Computed values

[DFT-r2SCAN] BaSr2Ag (space group Cmcm): Sr–Ag nearest-neighbor distance = 3.35 Å, Ba–Ag nearest-neighbor distance = 3.40 Å
[DFT-r2SCAN] SrOsO4 (space group Pbcm): Fermi-level density of states = 0.21 per eV per atom